## β-ErH2 (space group Fm-3m, #225), +1% biaxial strain in the (110) plane
GGA-PBEsol results
density: 8.122 g/cm3
mean distance to the closest neighbouring atom: 2.236 Å
shortest center-to-vertex distance in the H coordination polyhedron: 2.236 Å
distance from H to its farthest first-shell neighbor: 2.245 Å
ε⊥ (normal to the (110) plane): -0.433 %
lab value: unstrained ErH2 (fluorite, Fm-3m): density = 8.36 g/cm³

## hafnium gallium arsenide HfGaAs (space group P4/nmm, #129)
r²SCAN results
density: 9.559 g/cm3
mean distance to the closest neighbouring atom: 2.681 Å
unit cell dimension a: 3.729 Å
c: 8.073 Å
average distance from the Hf site to its 9 nearest neighbors: 2.838 Å

## AgBa2O2I (space group R-3m, #166)
r²SCAN results
density: 5.204 g/cm3
mean distance to the closest neighbouring atom: 2.480 Å
unit cell dimension a: 4.320 Å
c: 32.07 Å
average distance from the Ag site to its 2 nearest neighbors: 2.024 Å

## cesium silver rhodium hydride Cs2AgRhH6 (space group P-3m1, #164)
HSE results
density: 4.326 g/cm3
mean distance to the closest neighbouring atom: 2.026 Å
unit cell dimension a: 6.327 Å
c: 5.344 Å
average distance from the Cs site to its 9 nearest neighbors: 3.204 Å

## Zr-Ru-Zn compound Zr2RuZn (space group P4/mmm, #123)
r²SCAN results
density: 8.108 g/cm3
mean distance to the closest neighbouring atom: 2.840 Å
unit cell dimension a: 3.276 Å
c: 6.657 Å
average distance from the Zr site to its 14 nearest neighbors: 3.042 Å

## scandium silver telluride ScAgTe2 (space group R3m, #160)
HSE06+D3 results
density: 5.902 g/cm3
mean distance to the closest neighbouring atom: 2.781 Å
unit cell dimension a: 4.220 Å
c: 22.33 Å
shortest interatomic distance involving Ag: 2.692 Å

## NaAlSiSe4 (space group I-4)
HSE results
density: 3.520 g/cm3
mean distance to the closest neighbouring atom: 2.389 Å
unit cell dimension a: 6.395 Å
c: 9.089 Å
average distance from the Na site to its 4 nearest neighbors: 2.924 Å

## Zr-Ti-Pt compound ZrTiPt (space group Imma, #74)
r²SCAN results
density: 10.36 g/cm3
mean distance to the closest neighbouring atom: 2.792 Å
unit cell dimension a: 5.353 Å
b lattice parameter: 5.431 Å
c: 7.373 Å
average distance from the Pt site to its 12 nearest neighbors: 2.896 Å